Computed values

amorphous Ga-Zn-O with Ga:Zn = 5:1, O atom (bonded to 2 Ga and 1 Zn; 2.84 Å from the defect) at an O vacancy (charge 0; the missing O was bonded to 3 Ga; nearest metals Ga at 1.6 Å, Ga at 1.6 Å, Ga at 2.3 Å, Ga at 3.3 Å and Ga at 3.7 Å)
functional: HSE06 on r2SCAN geometries
remark: such values missed their lab check; a learned potential made the glass
quadrupole coupling C_Q of ¹⁷O: 5.71 MHz

amorphous In-Zn-O with In:Zn = 1:5, O atom (of a hydroxyl; neighbours Zn at 2.04 Å (which has 5 O), In at 2.14 Å (5 O), Zn at 2.14 Å (4 O); H at 1.017 Å; 1.02 Å from the defect) at interstitial H (charge -1; as a hydroxyl; nearest metals Zn at 2.3 Å, Zn at 2.3 Å, In at 2.5 Å, Zn at 2.6 Å and Zn at 2.6 Å)
functional: LAK on r2SCAN geometries
remark: such values missed their lab check; a learned potential made the glass; it may ionize in a larger cell; metals trap two of the electrons, and in HSE06 such forms are almost never as stable as charge +1; includes a lasting rearrangement of the glass; the sign means little, as η is near 1
quadrupole coupling C_Q of ¹⁷O: -3.53 MHz
field-gradient asymmetry η: 0.70

amorphous In-Ga-Zn oxide (In:Ga:Zn = 1:1:4), O atom (bonded to 1 In, 1 Ga and 2 Zn at 1.87 to 2.41 Å), defect-free, quenched sample 2
functional: DFT-r2SCAN
remark: such values missed their lab check; a learned potential made the glass
quadrupole coupling C_Q of ¹⁷O: 3.86 MHz
field-gradient asymmetry η: 0.46

amorphous In-Ga-Zn-O (In:Ga:Zn = 5:1:3), O atom (bonded to 1 In, 1 Ga and 1 Zn; 3.25 Å from the defect) at interstitial H (charge +1; as a hydroxyl; nearest metals Ga at 2.4 Å, Zn at 2.5 Å, Zn at 2.6 Å, Zn at 3.1 Å and Ga at 3.2 Å)
functional: HSE06 on r2SCAN geometries
remark: such values missed their lab check; a learned potential made the glass; includes a lasting rearrangement of the glass
quadrupole coupling C_Q of ¹⁷O: 5.04 MHz

low-density a-InGaZnO<sub>4</sub> model with ρ = 4.75 g·cm⁻³, O atom (bonded to 1 In, 1 Ga and 2 Zn; 2.98 Å from the defect) at an O vacancy holding two H (charge 0; as two H on metals; the missing O was bonded to 1 Ga and 2 Zn; nearest metals Ga at 1.8 Å, Zn at 2.0 Å, Zn at 2.8 Å, In at 2.9 Å and Ga at 3.7 Å)
functional: HSE06 on r2SCAN geometries
remark: such values missed their lab check; a learned potential made the glass
quadrupole coupling C_Q of ¹⁷O: 1.42 MHz

amorphous In-Ga-Zn-O (In:Ga:Zn = 3:1:2), O atom (bonded to 1 In, 1 Ga and 2 Zn at 1.85 to 2.11 Å), pristine, quenched model 4
functional: r2SCAN with semicore states
remark: such values missed their lab check; a learned potential made the glass
quadrupole coupling C_Q of ¹⁷O: 2.71 MHz

amorphous In-Ga-Zn-O (In:Ga:Zn = 2:3:1), O atom (bonded to 1 In and 2 Ga; 3.72 Å from the defect) at an O vacancy holding one H (charge +1; as H on metal; the missing O was bonded to 1 In and 2 Ga; nearest metals Ga at 1.8 Å, In at 2.2 Å, Ga at 2.9 Å, Ga at 3.4 Å and Ga at 3.6 Å)
functional: DFT-r2SCAN
remark: such values missed their lab check; a learned potential made the glass; includes a lasting rearrangement of the glass
quadrupole coupling C_Q of ¹⁷O: 4.87 MHz
field-gradient asymmetry η: 0.43

amorphous In-Ga-Zn oxide (In:Ga:Zn = 4:1:1), O atom (bonded to 2 In and 1 Ga; 3.46 Å from the defect) at interstitial H (charge +1; as a hydroxyl; nearest metals Zn at 2.5 Å, In at 2.6 Å, Ga at 2.6 Å, In at 2.7 Å and In at 3.0 Å)
functional: DFT-r2SCAN
remark: such values missed their lab check; a learned potential made the glass
quadrupole coupling C_Q of ¹⁷O: 4.44 MHz
field-gradient asymmetry η: 0.49

amorphous In-Ga-Zn-O (In:Ga:Zn = 5:1:6), O atom (bonded to 2 In and 2 Zn; 3.65 Å from the defect) at interstitial H (charge +1; as a hydroxyl; nearest metals Zn at 2.5 Å, In at 2.6 Å, In at 2.7 Å, In at 3.1 Å and Ga at 3.2 Å)
functional: LAK on r2SCAN geometries
remark: such values missed their lab check; a learned potential made the glass
quadrupole coupling C_Q of ¹⁷O: -2.90 MHz

amorphous Ga-Zn oxide (Ga:Zn = 1:1), O atom (bonded to 1 Ga and 2 Zn; to 1 Ga and 3 Zn without the defect; 2.66 Å from the defect) at interstitial H (charge +1; as a hydroxyl; nearest metals Ga at 2.4 Å, Ga at 2.6 Å, Zn at 2.6 Å, Zn at 2.6 Å and Zn at 2.6 Å)
functional: DFT-r2SCAN
remark: such values missed their lab check; a learned potential made the glass; includes a lasting rearrangement of the glass
quadrupole coupling C_Q of ¹⁷O: 5.02 MHz
field-gradient asymmetry η: 0.30

amorphous In-Ga-Zn-O (In:Ga:Zn = 1:1:2), O atom (bonded to 1 In, 1 Ga and 1 Zn at 1.84 to 2.17 Å) (the lower in coupling of 2 such), pristine, quenched model 1
functional: HSE06 on r2SCAN geometries
remark: such values missed their lab check; a learned potential made the glass
quadrupole coupling C_Q of ¹⁷O: 4.95 MHz

amorphous Ga-Zn-O with Ga:Zn = 1:5, O atom (bonded to 4 Zn at 1.98 to 2.08 Å), pristine, quenched model 2
functional: r2SCAN with semicore states
remark: such values missed their lab check; a learned potential made the glass
quadrupole coupling C_Q of ¹⁷O: -2.89 MHz

amorphous In-Ga oxide (In:Ga = 1:2), O atom (bonded to 2 In and 2 Ga; 3.51 Å from the defect) at interstitial H (charge -1; as a hydroxyl; nearest metals In at 2.4 Å, In at 2.7 Å, In at 2.7 Å, In at 2.8 Å and In at 3.0 Å)
functional: DFT-r2SCAN
remark: such values missed their lab check; a learned potential made the glass; it may ionize in a larger cell; metals trap two of the electrons, and in HSE06 such forms are almost never as stable as charge +1; includes a lasting rearrangement of the glass
quadrupole coupling C_Q of ¹⁷O: 1.67 MHz
field-gradient asymmetry η: 0.43

amorphous In-Zn-O with In:Zn = 1:1, O atom (bonded to 2 In and 2 Zn; 3.50 Å from the defect) at an O vacancy holding one H (charge +1; as H on metal; the missing O was bonded to 4 In; nearest metals In at 2.1 Å, In at 2.2 Å, In at 2.2 Å, In at 2.4 Å and Zn at 3.5 Å)
functional: HSE06 on r2SCAN geometries
remark: such values missed their lab check; a learned potential made the glass
quadrupole coupling C_Q of ¹⁷O: -4.54 MHz

amorphous In-Ga-Zn-O (In:Ga:Zn = 1:2:1), O atom (bonded to 3 Ga; 2.74 Å from the defect) at an O vacancy holding one H (charge +1; as H on metal; the missing O was bonded to 3 Ga; nearest metals Ga at 1.9 Å, Ga at 2.3 Å, Ga at 2.3 Å, Zn at 2.5 Å and Ga at 3.4 Å)
functional: HSE06 on r2SCAN geometries
remark: such values missed their lab check; a learned potential made the glass
quadrupole coupling C_Q of ¹⁷O: 5.60 MHz

amorphous In-Ga-O with In:Ga = 2:1, O atom (bonded to 2 In and 1 Ga; 2.73 Å from the defect) at an O vacancy holding one H (charge +1; as H on metal; the missing O was bonded to 1 In and 2 Ga; nearest metals Ga at 2.1 Å, Ga at 2.5 Å, In at 3.1 Å, Ga at 3.2 Å and Ga at 3.6 Å)
functional: DFT-r2SCAN
remark: such values missed their lab check; a learned potential made the glass
quadrupole coupling C_Q of ¹⁷O: 5.04 MHz
field-gradient asymmetry η: 0.53